Computed values

Q: What does r2SCAN+rVV10 give for CH4 adsorbed on the clean Nb(110) surface (coverage 0.81 × 10¹⁴ cm⁻², molecular state)?
A: The shortest adsorbate-surface H(ads)···Nb(surf) contact (non-bonded) is 2.73 Å and the largest-magnitude change in C-H bond length on adsorption (signed) is 0.010 Å.